Simulation summary

When the point defect Cd(Nb) in D022 NbPd3 (I4/mmm) (Cd doping level: 20%) is calculated with LDA, the DOS near EF (about ±0.4 eV) is 0.567 states/eV per atom.

When the point defect Sn(Pb) in lanthanum lead antimonide (La5Pb3Sb) (P6_3/mcm) (Sn doping level: 8.33%) is calculated with r²SCAN+SOC, the DOS near EF (about ±0.4 eV) is 0.724 states/eV per atom.

We ran rVV10 on PSb (P-1) and found that its DOS near EF (about ±0.4 eV) is 0.225 states/eV per atom.

When the neutral point defect V(Y) (site 2 of 3) in Y7Rh3 intermetallic (P6_3mc) (supercell size: 40 atoms) is calculated with HSE06, the DOS near EF (about ±0.4 eV) is 0.751 states/eV per atom.